DFT results

Task: estimate the r²SCAN result for a neutral Ta-on-Mo antisite (site 3 of 5) in TaMo10 [C2/m] (33-atom cell).
Answer: density of states within about 0.4 eV of the Fermi level 0.517 states/eV per atom

Task: estimate the r2SCAN+D3(BJ) result for LiTlCl4 [C2/m].
Answer: calculated band gap 2.47 eV

Q: What does r²SCAN give for the (001) surface of AsAuBi [#198] (d_slab = 9.8 Å)?
A: The calculated band gap is 0.00 eV.

Task: estimate the r2SCAN-L result for a neutral Cu interstitial (Cuᵢ) in AsCu₂PSi₂Zr₂ [#99] (supercell of 32 atoms).
Answer: density of states within about 0.4 eV of the Fermi level 0.232 states/eV per atom

Task: estimate the GGA-PBEsol result for B substituting for C (4-fold site) in Ca3C3Cl2 [Cmcm] (8.33% B) (remark: doubtful).
Answer: net spin moment of the cell 0.333 μB and largest spin moment on one atom 0.029 μB

Q: What does HISS give for the (10-11) surface of CuAl4 [R-3m] (7.3 Å film) (remark: doubtful: it includes the strain energy of another functional's geometry)?
A: The surface energy is 1.01 J/m².

Task: estimate the HSE12+SOC result for the (112̄0) surface of GeS₂Sc₃ [#164] (d_slab = 7.4 Å).
Answer: work function 3.59 eV

Task: estimate the r²SCAN result for Y2O2Cl5 [Cmmm].
Answer: density of states within about 0.4 eV of the Fermi level 1.442 states/eV per atom and highest zone-centre vibration of the computed cell 503.7 cm⁻¹

Task: estimate the PET-OMAD-S+D3(BJ) (machine-learned potential) result for Ag₃AuS₄Sn₂Te₂ [#1].
Answer: energy of formation -0.14 eV per atom

Task: estimate the GGA-PBEsol result for Cr₃Pd₂V₃ [#155].
Answer: density 8.408 g/cm³, mean distance to the nearest neighbour 2.410 Å, lattice constant a 6.645 Å, lattice constant c 8.083 Å, mean distance from V to its 14 nearest neighbours 2.728 Å and mean distance from Cr to its 14 nearest neighbours 2.720 Å

Q: What does HSE give for the (100) surface of BrHK₂O [#11] (d_slab = 19.0 Å)?
A: The ionization potential is 5.57 eV.

Task: estimate the GGA-PBEsol result for a substitutional P impurity at the Sb site (P_Sb) in Ag₃SbSe₃ [#148] (sublattice concentration 1/4).
Answer: calculated widest gap near the Fermi level 0.415 eV and calculated gap between filled and empty levels 0.415 eV

Task: estimate the r²SCAN result for a substitutional Ti impurity at the Zr site (Ti_Zr) in Fe₂Zr [#141] ((001)-oriented, in-plane biaxial strain of -1.5%, 1 of 8 sites doped) (remark: doubtful: it includes the strain energy of another functional's geometry).
Answer: substitution energy -0.19 eV

Q: What does GGA-PBEsol give for Al₃CaGe₂PdSr₂ [#38]?
A: The density of states within about 0.4 eV of the Fermi level is 0.414 states/eV per atom, the shear modulus (Hill average) is 41.51 GPa, the Young's modulus (Hill average) is 102.0 GPa, the highest zone-centre vibration of the computed cell is 302.4 cm⁻¹, the energy of mixing from Ca3PdAl3Ge2 and Sr3PdAl3Ge2 in the P-62m structure is 3.914 meV/atom and the Poisson's ratio (Hill average) is 0.229.

Task: estimate the HSE result for the (110) surface of MgPt₂Y [#123] (d_slab = 4.9 Å) (remark: doubtful: it includes the strain energy of another functional's geometry).
Answer: surface energy 1.08 J/m²

Q: What does r2SCAN+SOC give for a substitutional Ni impurity at the vanadium site (Ni_V) in A15 PdV₃ (sublattice concentration 1/24)?
A: The density of states within about 0.4 eV of the Fermi level is 1.203 states/eV per atom.

Q: What does rVV10 give for the (112̄0) surface of KPZn [#194] (d_slab = 6.1 Å)?
A: The calculated smallest direct gap is 0.782 eV.

Task: estimate the GGA-PBEsol result for a substitutional Ta impurity at the Ca site (Ta_Ca) in CaGa₃Pd₂ [#191] (sublattice concentration 1/6).
Answer: density of states within about 0.4 eV of the Fermi level 0.375 states/eV per atom

Q: What does r²SCAN give for magnesium sulfide (MgS) [#136]?
A: The calculated smallest direct gap is 4.080 eV.

Q: What does rev-vdW-DF2 give for Ta2TiSi2C5 [P3m1]?
A: The density of states within about 0.4 eV of the Fermi level is 0.328 states/eV per atom.

Task: estimate the r²SCAN result for a substitutional Mn impurity at the Ir site (Mn_Ir) in Ir₃Mo [#194] (sublattice concentration 1/18).
Answer: density of states within about 0.4 eV of the Fermi level 0.553 states/eV per atom

Q: What does GGA-PBEsol give for a neutral Si vacancy defect (Vac_Si) (site 2 of 5) in Ge₇Si₅ [#6] (Si-rich limit, 24-atom supercell)?
A: The defect formation energy is 2.69 eV.

Task: estimate the GGA-PBEsol result for a slab model of the (101̄1) surface of Nb₂Ni₆Ta₅ (thickness ≈ 8 Å, indices referred to the ordered cell, Mo substituted for the outermost Nb).
Answer: mean distance to the nearest neighbour 2.493 Å, height between the outermost atoms 7.560 Å and distance from a replaced site to the nearest atom of the rest of the film 2.627 Å

Task: estimate the GGA-PBEsol result for a substitutional P impurity at the S site (P_S) (site 1 of 3) in PdS₈Ti₄ [#12] (sublattice concentration 1/16).
Answer: substitution energy 1.41 eV

Task: estimate the r2SCAN+D3(BJ)-ATM result for a substitutional F impurity at the O site (F_O) (next to 1 Nb and 2 Ru) in NbO₄Ru [#113] (sublattice concentration 1/16).
Answer: substitution energy -0.16 eV

Task: estimate the mBEEF result for the (110) surface of GaAlGe [F-43m] (8.8 Å film) (remark: doubtful).
Answer: work function 4.52 eV

Task: estimate the PET-OMat-S (machine-learned potential) result for Hf₃Nb₄Ta₄Zr [#8].
Answer: volume 19.5 Å³ per atom

Q: What does PET-MAD-S 1.6 (machine-learned potential) give for a neutral Se vacancy defect (Vac_Se) (site 6 of 9) in Pt₅Se₉Te [#156] (pure-element reservoirs, 60-atom supercell) (remark: doubtful: it includes the strain energy of another functional's geometry)?
A: The defect formation energy is 2.18 eV.

Task: estimate the GGA-PBEsol result for AuInSc [#189].
Answer: volume 19.9 Å³ per atom

Q: What does PET-MAD-S 1.6 (machine-learned potential) give for YPdAuZn5 [C2/m]?
A: The energy of formation is -0.42 eV per atom.

Q: What does HISS give for RuCoNi2Si8 [Fmmm]?
A: The density of states within about 0.4 eV of the Fermi level is 0.194 states/eV per atom.

Q: What does LDA give for Re₃S₄TaTe₄ [#160]?
A: The density of states within about 0.4 eV of the Fermi level is 0.413 states/eV per atom.